First-principles data

Task: estimate the r2SCAN meta-GGA result for Pt2SbAs [P3m1].
Answer: Re(ε) at 633 nm -3.3 and imaginary dielectric function ε2(633 nm) 24

Q: What does r2SCAN meta-GGA give for Na2PtS2 [Cmc21]?
A: The 11 component of the elastic stiffness tensor in Voigt notation is 154 GPa, the 12 component of the elastic stiffness tensor in Voigt notation is 27.3 GPa, the 13 component of the elastic stiffness tensor in Voigt notation is 25.5 GPa, the 22 component of the elastic stiffness tensor in Voigt notation is 57.4 GPa, the 23 component of the elastic stiffness tensor in Voigt notation is 32.9 GPa and the 33 component of the elastic stiffness tensor in Voigt notation is 54.4 GPa.

Q: What does r2SCAN meta-GGA give for Y3RhPt [P21/c]?
A: The unscreened plasma frequency is 2.10 eV, the root mean square (RMS) electron velocity on the Fermi surface is 2.39 ×10⁵ m/s, the product of resistivity and mean free path is 28.8 ×10⁻¹⁶ Ω m², the smallest intraband plasma frequency is 1.97 eV, the ωp,max is 2.26 eV and the figure of merit ρλ along the optimal transport axis is 27.4 ×10⁻¹⁶ Ω m².

Task: estimate the r2SCAN meta-GGA result for MgRu2O6 [P-31m].
Answer: me* (DOS) 3.6 m0, conduction-band effective DOS at room temperature 1.7e+20 per cm³, energy of the next same-spin conduction band above the lowest conduction band 0.01 eV, mh 2.4 m0, valence-band density-of-states effective mass 6.8 m0 and Nv at room temperature 4.4e+20 per cm³